First-principles data

r²SCAN run on amorphous In-Ga-O with In:Ga = 1:2, Ga atom (bonded to 4 O; 2.90 Å from the defect) at an O vacancy (charge +2; the missing O was bonded to 1 In and 2 Ga; nearest metals Ga at 2.0 Å, Ga at 2.3 Å, In at 2.5 Å, Ga at 2.9 Å and Ga at 3.1 Å) (remark: not checked against measurements; a learned potential made the glass; without the cell's charged background, about 0.2 eV higher per unit of positive charge; with the core hole its sign may differ) finished: initial-state Ga 1s core-level shift (CLS) from the mean Ga binding energy in the defect-free film = 0.40 eV, ΔEB(Ga 1s, initial state) with respect to the same site in the defect-free cell = 0.13 eV
r²SCAN run on amorphous Ga-Zn oxide (Ga:Zn = 1:2), Ga atom (bonded to 4 O; 3.82 Å from the defect) at an O vacancy (charge 0; the missing O was bonded to 1 Ga and 3 Zn; nearest metals Zn at 1.4 Å, Ga at 1.7 Å, Zn at 2.5 Å, Zn at 2.7 Å and Zn at 2.8 Å) (remark: not checked against measurements; a learned potential made the glass; with the core hole its sign may differ) finished: initial-state Ga 1s core-level shift (CLS) from the mean Ga binding energy in the defect-free film = 0.00 eV, ΔEB(Ga 1s, initial state) with respect to the same site in the defect-free cell = 0.01 eV
r²SCAN run on a-In–Ga–Zn–O with cation ratio In:Ga:Zn = 1:4:1, Ga atom (bonded to 4 O; to 5 O without the defect; 2.78 Å from the defect) at interstitial H (charge -1; as a hydroxyl; nearest metals Ga at 2.4 Å, Ga at 2.4 Å, Ga at 2.5 Å, In at 2.6 Å and Ga at 2.8 Å) (remark: not checked against measurements; a learned potential made the glass; metals trap two of the electrons, and in HSE06 such forms are almost never as stable as charge +1; includes a lasting rearrangement of the glass; without the cell's charged background, about 0.2 eV higher per unit of positive charge; with the core hole its sign may differ) finished: initial-state Ga 1s core-level shift (CLS) from the mean Ga binding energy in the defect-free film = 0.18 eV, ΔEB(Ga 1s, initial state) with respect to the same site in the defect-free cell = 0.28 eV
r²SCAN run on amorphous In-Ga oxide (In:Ga = 2:1), Ga atom (bonded to 4 O; 2.70 Å from the defect) at interstitial H (charge +1; as a hydroxyl; nearest metals In at 2.3 Å, Ga at 2.4 Å, Ga at 2.7 Å, In at 3.0 Å and In at 3.2 Å) (remark: not checked against measurements; a learned potential made the glass; without the cell's charged background, about 0.2 eV higher per unit of positive charge; with the core hole its sign may differ) finished: initial-state Ga 1s core-level shift (CLS) from the mean Ga binding energy in the defect-free film = 0.03 eV, ΔEB(Ga 1s, initial state) with respect to the same site in the defect-free cell = 0.01 eV
r²SCAN run on amorphous Ga-Zn-O with Ga:Zn = 2:1, Ga atom (bonded to 4 O and 1 H; to 5 O without the defect; 1.76 Å from the defect) at an O vacancy holding two H (charge +2; as one H on metal and a hydroxyl; the missing O was bonded to 2 Ga and 2 Zn; nearest metals Ga at 1.9 Å, Zn at 1.9 Å, Ga at 2.4 Å, Zn at 2.5 Å and Zn at 3.3 Å) (remark: not checked against measurements; a learned potential made the glass; without the cell's charged background, about 0.2 eV higher per unit of positive charge; with the core hole its sign may differ) finished: initial-state Ga 1s core-level shift (CLS) from the mean Ga binding energy in the defect-free film = 0.29 eV, ΔEB(Ga 1s, initial state) with respect to the same site in the defect-free cell = 0.52 eV
r²SCAN run on amorphous In-Ga-O with In:Ga = 1:5, Ga atom (bonded to 4 O; 3.40 Å from the defect) at an O vacancy with two H 3.9 and 4.1 Å away (charge 0; as two H on metals; the missing O was bonded to 3 Ga; the metals nearest to the vacant site are Ga at 2.1 Å, Ga at 2.1 Å, Ga at 2.8 Å, Ga at 2.9 Å and Ga at 2.9 Å) (remark: not checked against measurements; a learned potential made the glass; includes a lasting rearrangement of the glass; with the core hole its sign may differ) finished: initial-state Ga 1s core-level shift (CLS) from the mean Ga binding energy in the defect-free film = 0.11 eV, ΔEB(Ga 1s, initial state) with respect to the same site in the defect-free cell = 0.14 eV
r²SCAN run on non-crystalline Ga2O3, Ga atom (bonded to 4 O; 2.66 Å from the defect) at interstitial H (charge -1; as H on metal; nearest metals Ga at 1.6 Å, Ga at 2.0 Å, Ga at 2.7 Å, Ga at 2.9 Å and Ga at 2.9 Å) (remark: not checked against measurements; a learned potential made the glass; usually not the lowest form at this charge; without the cell's charged background, about 0.2 eV higher per unit of positive charge; with the core hole its sign may differ) finished: initial-state Ga 1s core-level shift (CLS) from the mean Ga binding energy in the defect-free film = -0.27 eV, ΔEB(Ga 1s, initial state) with respect to the same site in the defect-free cell = -0.21 eV
r²SCAN run on amorphous InGaZnO4 (cooled at 270 K/ps), Ga atom (neighbours O at 1.88, 1.88, 1.92 and 2.05 Å; H at 1.68 Å; nearest metal Zn at 3.12 Å; 1.68 Å from the defect) at an O vacancy with one H 2.3 Å away (charge -1; as H on metal; the missing O was bonded to 2 In and 2 Zn; the metals nearest to the vacant site are Zn at 1.6 Å, In at 1.8 Å, Zn at 1.9 Å, In at 2.3 Å and Ga at 3.4 Å) (remark: not checked against measurements; a learned potential made the glass; it may ionize in a larger cell; metals trap two of the electrons, and in HSE06 such forms are almost never as stable as charge +1; without the cell's charged background, about 0.2 eV higher per unit of positive charge; with the core hole its sign may differ) finished: initial-state Ga 1s core-level shift (CLS) from the mean Ga binding energy in the defect-free film = -0.07 eV, ΔEB(Ga 1s, initial state) with respect to the same site in the defect-free cell = -0.34 eV